Calculated properties

monoclinic zirconia in P2_1/c, substitutional selenium on the oxygen site, charge +3, spin 1/2, on the O site with 3 Zr at a mean 2.09 Å, about C1 symmetry, nucleus: Zr with 6 O at 2.03 to 2.33 Å and 1 Se at 2.98 Å, 2.98 Å from the atom with the most spin by DFT-HSE06 (remark: this charge is never the stable one; the isotropic part is numerically unsure by about 3 MHz; the isotropic part lacks core polarization) -> isotropic ⁹¹Zr HFCC -7.79 MHz